Computed values

* Ge substituting for Ga or In at the In0.25Ga0.75As/GaAs(001) interface, 1.56×10¹⁴ cm⁻²: HSE06 hybrid DFT energy relative to the main interface site (in place of Ga, in the interior of GaAs) 0.04 eV, energy relative to the main interface site (in place of Ga, in the third atomic layer of GaAs) 0.00 eV, energy relative to the main interface site (in place of Ga, in the first atomic layer of GaAs) 0.00 eV, energy relative to the main interface site (in place of Ga, in the interior of In0.25Ga0.75As) -0.03 eV
* S_Ge at the GaAs/Ge(001) heterointerface, 1.55×10¹⁴ cm⁻²: r2SCAN meta-GGA energy relative to the main interface site (in place of Ge, in the interior of Ge) 0.61 eV, energy relative to the main interface site (in place of Ge, in the seventh atomic layer of Ge) 0.60 eV, energy relative to the main interface site (in place of Ge, in the third atomic layer of Ge) 0.62 eV, energy relative to the main interface site (in place of Ge, in the second atomic layer of Ge) 0.00 eV
* substitutional Ge at the Al(001)/Si(001) interface, on the Si site, 1.69×10¹⁴ cm⁻²: r2SCAN meta-GGA (remark: the contact is strongly strained; an idealized interface; this method failed its lab check) energy relative to the main interface site (in place of Si, in the interior of Si) 0.19 eV, energy relative to the main interface site (in place of Si, in the sixth atomic layer of Si) 0.19 eV, energy relative to the main interface site (in place of Si, in the third atomic layer of Si) 0.18 eV, energy relative to the main interface site (in place of Si, in the second atomic layer of Si) 0.19 eV, energy relative to the main interface site (in place of Si, in the first atomic layer of Si) 0.00 eV, energy relative to the main interface site (in place of Al, in the first atomic layer of Al) 0.04 eV
* Al-doped TiN(111)/4H-SiC(0001) interface (Al on Si site), 3.05×10¹⁴ cm⁻²: HSE06 hybrid DFT (remark: an idealized interface; the same calculation in r2SCAN failed its lab check on Si and Ge) energy relative to the main interface site (in place of Si, in the interior of 4H-SiC) 0.82 eV, energy relative to the main interface site (in place of Si, in the third atomic layer of 4H-SiC) 0.53 eV, energy relative to the main interface site (in place of Si, in the first atomic layer of 4H-SiC) 0.00 eV
* Se in place of Si at the interface of NiSi2(110) on Si(110), 1.59×10¹⁴ per cm²: r2SCAN meta-GGA (remark: an idealized interface; this method failed its lab check) energy relative to the main interface site (in place of Si, in the interior of NiSi2) 1.22 eV
* N in place of Ge at the interface of NiGe(101) on Ge(111), 1.79×10¹⁴ per cm²: HSE06 hybrid DFT (remark: another sort of site lies lower; an idealized interface; the same calculation in r2SCAN failed its lab check) energy relative to the main interface site (in place of Ge, in the interior of Ge) 2.15 eV, energy relative to the main interface site (in place of Ge, in the third atomic layer of Ge) 1.80 eV, energy relative to the main interface site (in place of Ge, in the first atomic layer of NiGe) 0.00 eV, energy relative to the main interface site (as an interstitial, in the interface) -0.07 eV, energy relative to the main interface site (in place of Ge, in the interior of NiGe) 2.56 eV
* Sn substituting for Al or Ga at the Al0.5Ga0.5As/GaAs(001) interface, 1.56×10¹⁴ cm⁻²: HSE06 hybrid DFT energy relative to the main interface site (in place of Ga, in the interior of GaAs) 0.06 eV, energy relative to the main interface site (in place of Ga, in the second atomic layer of GaAs) 0.04 eV, energy relative to the main interface site (in place of Ga, in the first atomic layer of Al0.5Ga0.5As) 0.00 eV, energy relative to the main interface site (in place of Ga, in the interior of Al0.5Ga0.5As) -0.03 eV
* interfacial tellurium impurity on germanium lattice sites, NiGe(001) on Ge(001), 1.03×10¹⁴ cm⁻²: r2SCAN meta-GGA (remark: the contact is strongly strained; an idealized interface; this method failed its lab check) energy relative to the main interface site (in place of Ge, in the interior of NiGe) 1.31 eV
* Sc in place of Ti at the interface of TiSi(111) on Si(001), 1.12×10¹⁴ per cm²: HSE06 hybrid DFT (remark: an idealized interface; the same calculation in r2SCAN failed its lab check) energy relative to the main interface site (in place of Ti, in the second atomic layer of TiSi) 0.00 eV, energy relative to the main interface site (in place of Ti, in the interior of TiSi) 0.74 eV
* Bi substituting for Ge or Si at the Si0.5Ge0.5/Si(001) heterointerface, 1.69×10¹⁴ cm⁻²: HSE06 hybrid DFT (remark: the alloy is an ordered stand-in) energy relative to the main interface site (in place of Si, in the interior of Si) 0.01 eV, energy relative to the main interface site (in place of Si, in the third atomic layer of Si) 0.00 eV, energy relative to the main interface site (in place of Ge, in the second atomic layer of Si0.5Ge0.5) 0.00 eV, energy relative to the main interface site (in place of Ge, in the interior of Si0.5Ge0.5) 0.04 eV
* O in an interstitial site at the interface between Er3Si5(11-21) and the Si(001) substrate, 1.69×10¹⁴ cm⁻²: HSE06 hybrid DFT (remark: an idealized interface; the same calculation in r2SCAN failed its lab check) energy relative to the main interface site (as an interstitial, in the interior of Si) 1.81 eV, energy relative to the main interface site (as an interstitial, in the interface) 0.00 eV, energy relative to the main interface site (as an interstitial, in the interior of Er3Si5) 0.97 eV
* S in place of Si at the interface of TiSi(101) on Si(001), 1.69×10¹⁴ per cm²: r2SCAN meta-GGA (remark: a nearly equal site gives another shift; a lone dopant may differ; an idealized interface; this method failed its lab check) energy relative to the main interface site (in place of Si, in the interior of TiSi) 0.38 eV